AgAlGeS4 in I-4, #82, neutral vacant S site, 35-atom cell, from the pure elements | DFT (PBEsol) | formation energy 2.14 eV
Ir4Ga3Al in P4/mmm, neutral H interstitial, 32-atom cell, from the pure elements | DFT (r2SCAN) | formation energy 1.15 eV
IrCuAl2 in Cmme, #67, neutral vacant Al site (14-fold site), 32-atom cell, from the pure elements | DFT (r2SCAN) | formation energy 2.88 eV
Hf3Rh2Al3 in P-62m, neutral Rh-on-Hf antisite, 24-atom cell, from the pure elements | hybrid DFT (HSE06) (remark: doubtful: it includes the strain energy of another functional's geometry) | formation energy 0.58 eV